DFT results

Task: estimate the r2SCAN result for Ca2OF2 in Cmmm (on the lattice of Sr2OF2).
Answer: mean distance to the closest neighbouring atom 2.417 Å and average Ca-site bond length (6 nearest neighbors) 2.513 Å

Q: What does PBE give for In₂GaAsSb₂ in Imm2 (+2.25% uniaxial strain along [010], other dimensions held)?
A: The mean distance to the closest neighbouring atom is 2.680 Å, the minimum first-shell distance around Sb is 2.717 Å and the maximum first-shell Sb–neighbour separation r_max is 2.904 Å.

Task: estimate the rev-vdW-DF2 result for h-BN in P63/mmc (+2.4% uniaxial strain along [11-20], other dimensions held).
Answer: mean distance to the closest neighbouring atom 1.455 Å, minimum first-shell distance around B 1.455 Å and maximum first-shell B–neighbour separation r_max 1.472 Å

Task: estimate the PBE result for MnSiO₄ in Cmmm (+1% biaxial strain in the (001) plane, other dimensions held).
Answer: mean distance to the closest neighbouring atom 1.826 Å, minimum first-shell distance around Mn 1.877 Å and maximum first-shell Mn–neighbour separation r_max 1.965 Å

Q: What does PBE give for cubic CdTiO₃ (on the lattice of EuTiO3)?
A: The mean distance to the closest neighbouring atom is 2.127 Å and the average Cd-site bond length (12 nearest neighbors) is 2.777 Å.

Task: estimate the PBEsol result for La₃Sc₃Tl₂C₂ in P4̄m2 (+3% biaxial strain in the (001) plane, other dimensions held).
Answer: mean distance to the closest neighbouring atom 2.600 Å, minimum first-shell distance around Tl 3.301 Å and maximum first-shell Tl–neighbour separation r_max 3.678 Å

Task: estimate the PBEsol result for Sn2SeTe in R-3m (on the lattice of Pb2SeTe).
Answer: mean distance to the closest neighbouring atom 3.102 Å and average Sn-site bond length (6 nearest neighbors) 3.137 Å

Q: What does LDA give for Sb2GaAs3 in I-4m2 (on the lattice of In2GaAs3)?
A: The mean distance to the closest neighbouring atom is 2.508 Å and the average Sb-site bond length (4 nearest neighbors) is 2.659 Å.

Q: What does PBEsol give for HfGeO₄ in P4̄m2 (on the lattice of HfTiO4)?
A: The mean distance to the closest neighbouring atom is 1.959 Å and the average Ge-site bond length (4 nearest neighbors) is 1.937 Å.

Q: What does PBE give for InGa₂AlO₆ in Cm (+2% uniaxial strain along [001], other dimensions held)?
A: The mean distance to the closest neighbouring atom is 1.913 Å, the minimum first-shell distance around Ga is 1.858 Å and the maximum first-shell Ga–neighbour separation r_max is 1.933 Å.

Q: What does PBE give for KLiBr3 in R3c (on the lattice of KAgBr3)?
A: The mean distance to the closest neighbouring atom is 2.893 Å and the average Li-site bond length (6 nearest neighbors) is 2.693 Å.

Q: What does r2SCAN give for Ru4IrCu3Al6 in Amm2 (+3% shear strain between [001] and [010])?
A: The mean distance to the closest neighbouring atom is 2.522 Å, the minimum first-shell distance around Al is 2.445 Å and the maximum first-shell Al–neighbour separation r_max is 3.258 Å.

Q: What does PBEsol give for Cd₃Zn₃S₅Se in P3m1 (+3% uniaxial strain along [11-20], other dimensions held)?
A: The mean distance to the closest neighbouring atom is 2.398 Å, the minimum first-shell distance around Zn is 2.322 Å and the maximum first-shell Zn–neighbour separation r_max is 2.474 Å.

Q: What does PBE give for PbZrO₃ in Amm2 (+2.4% biaxial strain in the (001) plane, other dimensions held)?
A: The mean distance to the closest neighbouring atom is 2.122 Å, the minimum first-shell distance around Zr is 2.036 Å and the maximum first-shell Zr–neighbour separation r_max is 2.287 Å.

Task: estimate the PBE result for MnFe₂Co in P2/m (+2% biaxial strain in the (001) plane, other dimensions held).
Answer: mean distance to the closest neighbouring atom 2.447 Å, minimum first-shell distance around Fe 2.436 Å and maximum first-shell Fe–neighbour separation r_max 2.509 Å

Q: What does PBEsol give for ZrHfSi₂ in Pm (on the lattice of ZrTiSi2)?
A: The mean distance to the closest neighbouring atom is 2.525 Å and the average Hf-site bond length (7 nearest neighbors) is 2.687 Å.

Task: estimate the PBE result for Sn₂SSe in Pmm2 (+1.5% uniaxial strain along [001], other dimensions held).
Answer: mean distance to the closest neighbouring atom 2.842 Å, minimum first-shell distance around Sn 2.767 Å and maximum first-shell Sn–neighbour separation r_max 3.310 Å

Task: estimate the PBEsol result for Ru4Ge3Sn in R3 (+2.4% biaxial strain in the (0001) plane, other dimensions held).
Answer: mean distance to the closest neighbouring atom 2.509 Å, minimum first-shell distance around Ge 2.492 Å and maximum first-shell Ge–neighbour separation r_max 3.125 Å

Q: What does PBEsol give for fluorite-type PtAl2 in Fm-3m (+2% biaxial strain in the (001) plane, other dimensions held)?
A: The mean distance to the closest neighbouring atom is 2.587 Å, the minimum first-shell distance around Pt is 2.587 Å and the maximum first-shell Pt–neighbour separation r_max is 2.587 Å.

Q: What does PBEsol give for HfSi₂N₄ in P2₁/m (on the lattice of GeSi2N4)?
A: The mean distance to the closest neighbouring atom is 1.746 Å and the average Hf-site bond length (4 nearest neighbors) is 1.989 Å.

Task: estimate the PBE+D3(BJ) result for HfSSe in C2/m (+2.25% shear strain between [010] and [001]).
Answer: mean distance to the closest neighbouring atom 2.574 Å, minimum first-shell distance around Hf 2.537 Å and maximum first-shell Hf–neighbour separation r_max 2.666 Å

Task: estimate the r2SCAN result for PbGe3 in P3m1 (on the lattice of SnGe3).
Answer: mean distance to the closest neighbouring atom 2.497 Å and average Pb-site bond length (4 nearest neighbors) 2.635 Å

Task: estimate the PBEsol result for IrSi in Pm3̄m (on the lattice of CoSi).
Answer: mean distance to the closest neighbouring atom 2.384 Å and average Ir-site bond length (8 nearest neighbors) 2.384 Å

Task: estimate the r2SCAN result for Hf2Ti2AlN3 in P63/mmc (+2% biaxial strain in the (0001) plane, other dimensions held).
Answer: mean distance to the closest neighbouring atom 2.278 Å, minimum first-shell distance around Hf 2.214 Å and maximum first-shell Hf–neighbour separation r_max 2.283 Å